[PBE] ZnCdTe2 (P-4m2), biaxially strained by +2.4% in the (110) plane: atomic volume = 32.7 Å^3/atom